Calculated properties

formula & space group & case & theory & remark & result \\
\hline
BiIn2GaO6 & R3, #146 & - & DFT-r2SCAN & - & m_e* 0.51 m0 \\
Fe4Mn & I4/mmm & - & PET-OMat-S (machine-learned potential) & - & bulk modulus K 165 GPa \\
Nb2TiPdSi4 & Pm & - & DFT-PBEsol & - & E_form -0.5 eV atom⁻¹ \\
AlCl3 & - & two-dimensional crystal, in-plane ε_xx = ε_yy = +1% & PET-OMat-S (machine-learned potential) & - & strain energy 1.288 meV/atom; average in-plane stress (tensile positive) 0.514 N/m \\
SrLa2HfO6 & P2_1/c, #14 & under +1.2% shear between [001] and [010] & DFT (LDA) & - & hole effective mass (harmonic mean over directions) 2.262 m0; strain energy 0.433 meV/atom; shearing stress (τ) 0.812 GPa \\
RbVMnO6 & Imma & - & DFT-r2SCAN & - & average DOS within approximately ±0.4 eV of the Fermi level 0.443 states/eV per atom; near-E_F spin polarization 92.17 %; maximum site-projected spin moment 1.501 μB \\
B5N2As3 & Imm2 & - & DFT (LDA) & doubtful: the gap is so narrow that the bands may be crossed or inverted & calculated band gap 0.1 eV \\
GaBAsBi & R3m, #160 & - & DFT (LDA) & doubtful & avg. Fermi velocity v_F 9.310 10⁵ m/s \\